Q: What does TM give for FeCo3Ga2 [P4/mmm]?
A: The calculated band-gap energy is 0.00 eV.